DFT results

crystal; system; functional; remark; Et − Ev (-1/-2), 4H-SiC [eV]; Et − Ev (-1/-3), 4H-SiC [eV]; Et − Ev (-2/-3), 4H-SiC [eV]
nitrogen in place of silicon close to where SiO2 meets the polar surfaces of the 4H polytype of SiC; 0.6 Å deep in 4H-SiC from interface 2, SiO2 on the (000-1) C face, 4-fold C-coordinated site; TASK; "one site in one model; one charge is only metastable; includes a wider rearrangement of the stack; the same calculation in HSE06 missed its lab check"; 4.10; 3.92; 3.74